Q: What does HSE06 on r²SCAN geometries give for an O atom (bonded to 1 Ga and 3 Zn; 3.07 Å from the defect) at an O vacancy (charge +2; the missing O was bonded to 1 In, 1 Ga and 2 Zn; nearest metals In at 2.2 Å, Ga at 2.4 Å, Zn at 2.4 Å, Zn at 2.5 Å and In at 3.6 Å) in amorphous phase of InGaZnO$_{4}$ (270 K/ps quench) (remark: such values missed their lab check; a learned potential made the glass; the sign means little, as η is near 1)?
A: The ¹⁷O quadrupolar coupling constant C_Q is -3.18 MHz.